{"compound": "monoclinic CrSiTe4", "space_group": "C2/m", "method": "r2SCAN+rVV10", "layer thickness between outermost atomic planes [Å]": 3.26, "d_interlayer (bulk) [Å]": 6.20, "shortest interlayer contact distance d_min [Å]": 3.67}
{"compound": "triclinic triarsenic acid", "space_group": "P-1", "method": "r2SCAN+rVV10", "layer thickness between outermost atomic planes [Å]": 5.83, "d_interlayer (bulk) [Å]": 5.42, "shortest interlayer contact distance d_min [Å]": 1.64}
{"compound": "rhombohedral V2CTe2", "space_group": "R-3m", "method": "r2SCAN+rVV10", "layer thickness between outermost atomic planes [Å]": 5.88, "lattice strain on going from bulk to free-standing monolayer [%]": 0.0, "d_interlayer (bulk) [Å]": 9.74, "shortest interlayer contact distance d_min [Å]": 4.29}
{"compound": "monoclinic As4Se2S3", "space_group": "C2/c", "method": "r2SCAN+rVV10", "layer thickness between outermost atomic planes [Å]": 3.28, "d_interlayer (bulk) [Å]": 5.58, "shortest interlayer contact distance d_min [Å]": 3.30}
{"compound": "monoclinic C14H14N8NiO2", "space_group": "P2_1/c", "method": "r2SCAN+rVV10", "layer thickness between outermost atomic planes [Å]": 10.95, "d_interlayer (bulk) [Å]": 11.54, "shortest interlayer contact distance d_min [Å]": 2.32}
{"compound": "tetragonal YBiO2I2", "space_group": "P4mm", "method": "r2SCAN+rVV10", "layer thickness between outermost atomic planes [Å]": 6.06, "lattice strain on going from bulk to free-standing monolayer [%]": 0.0, "d_interlayer (bulk) [Å]": 9.22, "shortest interlayer contact distance d_min [Å]": 4.23}
{"compound": "monoclinic FePd2Te6", "space_group": "C2/m", "method": "r2SCAN+rVV10", "layer thickness between outermost atomic planes [Å]": 2.91, "d_interlayer (bulk) [Å]": 5.32, "shortest interlayer contact distance d_min [Å]": 3.40}
{"compound": "triclinic yttrium thiophosphate", "space_group": "P-1", "method": "r2SCAN+rVV10", "layer thickness between outermost atomic planes [Å]": 5.23, "d_interlayer (bulk) [Å]": 6.84, "shortest interlayer contact distance d_min [Å]": 3.57}
{"compound": "monoclinic NiCoMnSe3", "space_group": "P2_1/m", "method": "r2SCAN+rVV10", "layer thickness between outermost atomic planes [Å]": 3.28, "d_interlayer (bulk) [Å]": 6.06, "shortest interlayer contact distance d_min [Å]": 3.56}
{"compound": "NiPdTe2", "space_group": "Immm", "method": "r2SCAN+rVV10", "layer thickness between outermost atomic planes [Å]": 3.52, "d_interlayer (bulk) [Å]": 6.10, "shortest interlayer contact distance d_min [Å]": 3.78}
{"compound": "monoclinic InSnF3", "space_group": "Cm", "method": "r2SCAN+rVV10", "layer thickness between outermost atomic planes [Å]": 2.81, "d_interlayer (bulk) [Å]": 5.21, "shortest interlayer contact distance d_min [Å]": 3.66}
{"compound": "monoclinic C12H8FeN4S2", "space_group": "C2/c", "method": "r2SCAN+rVV10", "layer thickness between outermost atomic planes [Å]": 4.06, "d_interlayer (bulk) [Å]": 5.05, "shortest interlayer contact distance d_min [Å]": 2.63}
{"compound": "hexagonal Ba2RhCu", "space_group": "P6_3/mmc", "method": "r2SCAN+rVV10", "layer thickness between outermost atomic planes [Å]": 3.96, "lattice strain on going from bulk to free-standing monolayer [%]": 0.7, "d_interlayer (bulk) [Å]": 8.33, "shortest interlayer contact distance d_min [Å]": 4.97}
{"compound": "monoclinic FeIBr5", "space_group": "C2/c", "method": "r2SCAN+U+rVV10", "layer thickness between outermost atomic planes [Å]": 3.29, "d_interlayer (bulk) [Å]": 5.08, "shortest interlayer contact distance d_min [Å]": 3.68}
{"compound": "monoclinic C16H14K2N6O5", "space_group": "C2", "method": "r2SCAN+rVV10", "layer thickness between outermost atomic planes [Å]": 16.10, "d_interlayer (bulk) [Å]": 16.49, "shortest interlayer contact distance d_min [Å]": 2.34}
{"compound": "tetragonal V2Se", "space_group": "P4/nmm", "method": "r2SCAN+rVV10", "layer thickness between outermost atomic planes [Å]": 6.67, "lattice strain on going from bulk to free-standing monolayer [%]": 0.0, "d_interlayer (bulk) [Å]": 9.66, "shortest interlayer contact distance d_min [Å]": 3.74}
{"compound": "trigonal GeIBr", "space_group": "P3m1", "method": "r2SCAN+rVV10", "layer thickness between outermost atomic planes [Å]": 3.35, "lattice strain on going from bulk to free-standing monolayer [%]": 0.0, "d_interlayer (bulk) [Å]": 6.58, "shortest interlayer contact distance d_min [Å]": 4.01}
{"compound": "YPSe3S", "space_group": "P-1", "method": "r2SCAN+rVV10", "layer thickness between outermost atomic planes [Å]": 5.19, "d_interlayer (bulk) [Å]": 6.97, "shortest interlayer contact distance d_min [Å]": 3.61}
{"compound": "trigonal zirconium(IV) sulfide", "space_group": "P-3m1", "method": "r2SCAN+rVV10", "layer thickness between outermost atomic planes [Å]": 2.88, "lattice strain on going from bulk to free-standing monolayer [%]": 0.0, "d_interlayer (bulk) [Å]": 5.86, "shortest interlayer contact distance d_min [Å]": 3.66}
{"compound": "Ga2Te5", "space_group": "Cmc21", "method": "r2SCAN+rVV10", "layer thickness between outermost atomic planes [Å]": 4.08, "d_interlayer (bulk) [Å]": 6.78, "shortest interlayer contact distance d_min [Å]": 3.77}
{"compound": "Cu2SnCl6", "space_group": "R-3", "method": "r2SCAN+rVV10", "layer thickness between outermost atomic planes [Å]": 2.86, "lattice strain on going from bulk to free-standing monolayer [%]": 0.4, "d_interlayer (bulk) [Å]": 5.85, "shortest interlayer contact distance d_min [Å]": 3.63}
{"compound": "orthorhombic Bi2O2(TeO3)", "space_group": "Aem2", "method": "r2SCAN+rVV10", "layer thickness between outermost atomic planes [Å]": 9.81, "d_interlayer (bulk) [Å]": 11.54, "shortest interlayer contact distance d_min [Å]": 2.88}
{"compound": "MnZrTe4", "space_group": "P2/m", "method": "r2SCAN+rVV10", "layer thickness between outermost atomic planes [Å]": 3.53, "d_interlayer (bulk) [Å]": 6.51, "shortest interlayer contact distance d_min [Å]": 3.86}
{"compound": "monoclinic C2H8CaO6P2", "space_group": "C2/c", "method": "r2SCAN+rVV10", "layer thickness between outermost atomic planes [Å]": 8.57, "lattice strain on going from bulk to free-standing monolayer [%]": 0.0, "d_interlayer (bulk) [Å]": 9.45, "shortest interlayer contact distance d_min [Å]": 2.30}